Computed values

Hf₃V₈Mn [P4̄m2, no. 115] / PBEsol / B0 154 GPa
paracelsian-type SrGa₂Si₂O₈ / r2SCAN / B0 77 GPa
CdSc₂S₄ [Imma, no. 74] / r2SCAN / B0 68 GPa
Ca₂La₄Ni₃N₆ [I4mm, no. 107] / r2SCAN / B0 112 GPa
YPt₄In [F4̄3m, no. 216] / r2SCAN / B0 178 GPa
Cs₃ReF₈ [I4/mmm, no. 139] / r2SCAN / B0 32 GPa
Na₃PbTi₂(CN₂)₆ [P3̄1m, no. 162] / r2SCAN / B0 74 GPa
Ta₁₁Au₂C₉ [R3̄m, no. 166] / r2SCAN / B0 284 GPa
V₉Si₈O₂₃F₄ [P1̄, no. 2] / r²SCAN+rVV10 / B0 56 GPa
Ba2NiO4 [I4/mmm] / r2SCAN / B0 97 GPa
CrFeAl₁₀ [P312, no. 149] / r2SCAN / B0 90 GPa
NaTiVN₃ [Pc, no. 7] / r2SCAN / B0 137 GPa
scandium oxybromide [R3̄m, no. 166] / r²SCAN+rVV10 / B0 47 GPa
Co₂Pt₈Be₇Ga₃ [Pmmm, no. 47], spin polarization neglected / r2SCAN / B0 214 GPa
Co₄AsO₇ [F4̄3m, no. 216] / r²SCAN+U / B0 156 GPa
KCoAs [P4/nmm] / r²SCAN+rVV10 / B0 22 GPa